r²SCAN predicts that BaCo2Al9 (space group P6/mmm) has an elastic modulus c11 of 170 GPa, an elastic modulus c12 of 50.9 GPa, an elastic modulus c13 of 44.9 GPa, an elastic modulus c33 of 183 GPa and an elastic modulus c44 of 84.0 GPa.
r2SCAN+rVV10 predicts that CsAuSnSe3 (space group C2/m) has a distance to the convex hull of 18 meV/atom, an E_coh per atom of 3.38 eV atom⁻¹, a volumetric mass density of 5.71 g/cc and a DFT+SOC formation energy of -0.679 eV atom⁻¹.